[r²SCAN on HSE06 geometries] wurtzite AlN [P6_3mc, hexagonal], Au at the Al position, charge 0, spin 1, about C1 symmetry, nucleus: N with 3 Al at 1.83 to 1.88 Å and 1 Au at 2.12 Å, 2.12 Å from the atom with the most spin (remark: in a test radical the isotropic part was over 25% off the all-electron value): ¹⁴N isotropic hyperfine coupling constant = 6.75 MHz, dipolar hyperfine coupling T of ¹⁴N (A∥ = A_iso + 2T) = 4.37 MHz
[r²SCAN on HSE06 geometries] h-BN [P63/mmc], Al on B's site, at the measured lattice, charge -1, spin 1/2, about Cs symmetry, nucleus: N with 2 B at 1.41 Å and 1 Al at 1.79 Å, 3.34 Å from the atom with the most spin (remark: this charge is never the stable one; in a test radical the isotropic part was over 25% off the all-electron value): ¹⁴N isotropic hyperfine coupling constant = 13.5 MHz, dipolar hyperfine coupling T of ¹⁴N (A∥ = A_iso + 2T) = 2.73 MHz
[hybrid DFT (HSE06)] wurtzite GaN, pair made of F at the N position and Mn at the Ga position, charge +2, spin 2, about Cs symmetry, nucleus: N with 1 Mn at 1.92 Å and 3 Ga at 1.97 to 1.98 Å, 1.92 Å from the atom with the most spin: ¹⁴N isotropic hyperfine coupling constant = -3.15 MHz, dipolar hyperfine coupling T of ¹⁴N (A∥ = A_iso + 2T) = -1.64 MHz, quadrupolar coupling constant C_Q for nitrogen-14 = 1.01 MHz, nuclear quadrupole coupling asymmetry η = 0.13, ∫(ρ↑ − ρ↓) dV over the atom's Voronoi cell = -0.071 electrons, s contribution to the site's PAW-sphere spin magnetisation = -0.006 electrons